HSE06 gives the (001) face of Cs2BaI4 (space group C2/m, no. 12) (9.3 Å slab) a surface energy of 0.09 J m⁻².

PET-MAD-S 1.6 (machine-learned potential) gives the (100) surface of SnTe5 (space group P2/m) (5.5 Å film) a surface energy of 0.24 J m⁻².

HSE06 predicts that the (010) face of InAl3Sb4 (space group Cm, no. 8) (11.1 Å slab) has a surface energy of 0.56 J m⁻².

r2SCAN gives the (11-20) face of Bi2AsSe (space group R-3m, no. 166) (10.2 Å slab) a surface energy of 0.23 J m⁻².

rSCAN gives the (11-20) face of KLiTlSb (space group R3m, no. 160) (9.4 Å slab) (remark: doubtful: it includes the strain energy of another functional's geometry) a surface energy of 0.35 J m⁻².

optB88-vdW predicts that the (10-11) face of AuCu2Sn4 (space group R-3m, no. 166) (11.2 Å slab) (remark: doubtful: it includes the strain energy of another functional's geometry) has a surface energy of 0.79 J m⁻².

EAM (force field) gives the (0001) surface of AgCu2Al4 (space group R-3m) (15.3 Å film) a surface energy of 0.90 J m⁻².

PBEsol gives the (001) face of RhNi3 (space group Pmmn, no. 59) (8.8 Å slab) a surface energy of 2.46 J m⁻².

r2SCAN+SOC predicts that the (101) surface of TaAl (space group I41/amd) (10.7 Å film) (remark: doubtful: it includes the strain energy of another functional's geometry) has a surface energy of 2.19 J m⁻².

r2SCAN predicts that the (001) face of LuVO4 (space group P2/c, no. 13) (7.6 Å slab) (remark: doubtful: it includes the strain energy of another functional's geometry) has a surface energy of 0.59 J m⁻².

PBEsol predicts that the (100) face of RbKBi2O4 (space group C2, no. 5) (6.5 Å slab) has a surface energy of 0.39 J m⁻².

PET-OMat-S (machine-learned potential) predicts that the (100) face of Zr3TiN4 (space group I4/mmm, no. 139) (6.7 Å slab) has a surface energy of 1.10 J m⁻².

r2SCAN predicts that the (010) face of RhCo4Pt3 (space group C2/m, no. 12) (6.6 Å slab) has a surface energy of 2.18 J m⁻².

PET-MAD-S 1.6 (machine-learned potential) predicts that the (11-20) face of LaYS2 (space group R-3m, no. 166) (3.9 Å slab) has a surface energy of 1.16 J m⁻².

HSE06 gives the (110) face of MgNbCo2 (space group Fm-3m, no. 225) (8.4 Å slab) (remark: doubtful: it includes the strain energy of another functional's geometry) a surface energy of 1.80 J m⁻².

HSE06 gives the (111) face of L12 TaRh3 (space group Pm-3m, no. 221) (13.3 Å slab) (remark: doubtful: it includes the strain energy of another functional's geometry) a surface energy of 2.73 J m⁻².

HSE06 gives the (110) face of RhCo4Al5 (space group P4/mmm, no. 123) (8.1 Å slab) (remark: doubtful: it includes the strain energy of another functional's geometry) a surface energy of 2.37 J m⁻².

HSE12 predicts that the (010) face of BaPt2GeBi (space group P2_1/m, no. 11) (9.3 Å slab) (remark: doubtful: it includes the strain energy of another functional's geometry) has a surface energy of 0.68 J m⁻².

PET-MAD-S 1.6 (machine-learned potential) predicts that the (100) surface of NaMg2AlSe4 (space group I-42m) (6.3 Å film) has a surface energy of 0.64 J m⁻².

r2SCAN predicts that the (100) face of SrZn2GeSi (space group I4mm, no. 107) (6.5 Å slab) has a surface energy of 0.94 J m⁻².

vdW-DF-C09 predicts that the (110) surface of MgPd5Ag4 (space group P4/mmm) (4.5 Å film) (remark: doubtful: it includes the strain energy of another functional's geometry) has a surface energy of 1.62 J m⁻².

PBEsol predicts that the (100) face of Cs2VOF5 (space group I4mm, no. 107) (6.2 Å slab) has a surface energy of 0.12 J m⁻².

PET-MAD-S 1.6 (machine-learned potential) gives the (100) face of BaMgCu (space group P4/nmm, no. 129) (6.5 Å slab) a surface energy of 0.67 J m⁻².

r2SCAN+D3(BJ)+SOC predicts that the (110) face of Hf2NbAg (space group P4/mmm, no. 123) (9.5 Å slab) (remark: doubtful: it includes the strain energy of another functional's geometry) has a surface energy of 2.24 J m⁻².